We ran r2SCAN on a (11-20)-oriented trigonal Al3 Fe2 V1 surface (space group P-3m1, No. 164) and found that its surface formation energy is 1.8 J/m².
We ran PBEsol on tetragonal Re1 Si3 Ta4 (space group I4/mcm, No. 140) and found that its heat of formation is -0.6 eV/atom.
We ran r2SCAN on a (001)-oriented tetragonal B2 Be1 P4 Si1 surface (space group I-4, No. 82) (remark: may be polar) and found that its surface formation energy is 1.7 J/m².
When monoclinic Cl8 S3 Se1 Sn2 Zn4 (space group Pm, No. 6) is calculated with HSE06, the computed band-gap energy is 2.1 eV.
When cubic K2 O6 Sb1 Ta1 (space group Fm-3m, No. 225) is calculated with HSE06, the cell volume per atom is 12 Å^3/atom.
When orthorhombic Al2 O7 Si2 (space group Fdd2, No. 43) is calculated with Boltzmann equation in r²SCAN, the fraction of the phonon thermal conductivity carried by interband tunneling at room temperature (r2SCAN BTE) is 3.24 %, the max-to-min anisotropy ratio of the phonon thermal conductivity at room temperature from r²SCAN BTE calculations is 1.43, the smallest principal value of the lattice thermal conductivity tensor at room temperature calculated with the r²SCAN functional is 18.3 W m-1 K-1, the r2SCAN BTE mode-averaged phonon linewidth normalized by frequency at room temperature is 0.82 % and the lattice thermal conductivity (κ_xx + κ_yy + κ_zz)/3 at room temperature (r2SCAN, BTE) is 21.74 W m-1 K-1.
When trigonal Co1 Mg17 O18 (space group P-3m1, No. 164) is calculated with r²SCAN+U, the cell volume per atom is 9 Å^3/atom.
We ran r²SCAN+rVV10 on the (105) surface of Cs2In2Sb2I (space group I4/mmm) and found that its work function Φ is 3.4 eV.
We ran r2SCAN on a (010)-oriented monoclinic Al1 Cs1 S1 Se1 surface (space group P2_1/c, No. 14) and found that its surface formation energy is 0.1 J/m².
We ran derived from AMSET without the carriers' screening of phonons (r²SCAN's bands fitted to HSE06's, with spin-orbit coupling), and from the phonons' Boltzmann equation (r²SCAN) on monoclinic In3 S2 (space group C2/m, No. 12) (temperature: 300) and found that its figure of merit zT at 900 K and optimal hole doping, with κ_l scaled from its 300 K value is 0.84.
We ran r2SCAN on tetragonal Al1 Be6 Cu1 Se8 (space group P-42m, No. 111) (temperature: 300) and found that its phonon thermal conductivity along the c axis at room temperature from r2SCAN Boltzmann transport calculations is 17.12 W m-1 K-1 and its lattice thermal conductivity enhancement on isotopic purification at room temperature (r2SCAN) is 11.2 %.
When orthorhombic Lu2 S2 Te1 (space group Immm, No. 71) (gap: HSE06, wavelength: 589, thickness: 500) is calculated with an independent-particle absorption spectrum with spin-orbit coupling (r²SCAN, with HSE06's shift), the computed SOC-included offset of the absorption edge above E_g is 0.46 eV, the refractive index n at 589 nm (with SOC) is 2.81 and the SOC-included refractive-index anisotropy Δn at 589 nm is 0.429.